First-principles data

At the GGA-PBEsol level, triclinic Br₂Cl₄InSr₂Tl in P1, no. 1 shows a formation energy per atom of -1.79 eV atom⁻¹.
According to r²SCAN, orthorhombic VCr₃ intermetallic in Immm, no. 71 has a formation energy per atom of 0.13 eV atom⁻¹.
According to GGA-PBEsol, monoclinic mercury molybdenum tungsten oxide Hg₂MoWO₈ in C2, no. 5 has a formation energy per atom of -1.54 eV atom⁻¹.
According to r2SCAN+D3(BJ), monoclinic ClI₂Y in C2/m, no. 12 has a formation energy per atom of -2.16 eV atom⁻¹.
At the HSE level, orthorhombic niobium tungsten boride NbWB₂ in Amm2, no. 38 shows a formation energy per atom of -0.68 eV atom⁻¹.
At the DFT-LDA level, trigonal C₂Hf₃MoSi₂ in P3m1, no. 156 (remark: doubtful: it includes the strain energy of another functional's geometry) shows a formation energy per atom of -0.72 eV atom⁻¹.
At the PET-OMat-S (machine-learned potential) level, cubic SrMg₂Y intermetallic in Fm3̄m, no. 225 shows a formation energy per atom of -0.01 eV atom⁻¹.
At the r²SCAN level, Sc3Ni2Zn in P4/mmm shows a formation energy per atom of -0.46 eV atom⁻¹.
According to r2SCAN+D3(BJ)-ATM, trigonal ReS₂Te₂Ti in P3m1, no. 156 has a formation energy per atom of -0.59 eV atom⁻¹.
At the RPA@r2SCAN level, rhombohedral hafnium titanium carbide HfTi₂C₂ in R3̄m, no. 166 shows a formation energy per atom of -0.78 eV atom⁻¹.
According to GGA-PBEsol, Zr3Ga5 in Pmmm has a formation energy per atom of -0.60 eV atom⁻¹.
At the r²SCAN level, monoclinic yttrium zirconium tantalum arsenide Y₄ZrTa₃As₄ in C2/m, no. 12 shows a formation energy per atom of -0.99 eV atom⁻¹.
According to r²SCAN, Gd2ScInO in P4/mmm (remark: not the ground state) has a formation energy per atom of -1.56 eV atom⁻¹.
According to HSE, NbSi in Cmcm (remark: doubtful: it includes the strain energy of another functional's geometry) has a formation energy per atom of -0.66 eV atom⁻¹.
According to SG4, rhombohedral ordered Ge₀.₄₃₇₅Si₀.₅₆₂₅ in R3m, no. 160 (remark: doubtful: it includes the strain energy of another functional's geometry) has a formation energy per atom of 0.01 eV atom⁻¹.
At the r2SCAN+rVV10 level, hexagonal Hf₂TiMnAl₃ intermetallic in P6mm, no. 183 (remark: doubtful) shows a formation energy per atom of -0.36 eV atom⁻¹.
At the HSE level, orthorhombic cesium mercury chloride Cs₂HgCl in Cmcm, no. 63 shows a formation energy per atom of -1.12 eV atom⁻¹.
According to r²SCAN, Ga6P2As3Sb in P-4m2 has a formation energy per atom of -0.41 eV atom⁻¹.
According to OFR2, TaFe4Pd in F-43m has a formation energy per atom of -0.14 eV atom⁻¹.
According to DFT-LDA, Ta2VN3 in P-62c (remark: doubtful: it includes the strain energy of another functional's geometry) has a formation energy per atom of -1.46 eV atom⁻¹.
According to PET-OMat-S (machine-learned potential), cubic LuNi₄Au intermetallic in F4̄3m, no. 216 has a formation energy per atom of -0.42 eV atom⁻¹.
According to optB88-vdW, IrCu3 in Pmm2 has a formation energy per atom of 0.10 eV atom⁻¹.
At the WC level, cubic ordered Mg₀.₅Zn₀.₅Sr in Fm3̄m, no. 225 shows a formation energy per atom of -0.06 eV atom⁻¹.
According to r²SCAN, Cs3RbTlBr5 in P1 has a formation energy per atom of -1.89 eV atom⁻¹.